With SevenNet-0 (machine-learned potential), we obtain for Ca2ScIn3O8 [Cm] a CaSc2O4–CaIn2O4 mixing energy (Cmcm endmembers as reference) of 6.508 meV atom⁻¹.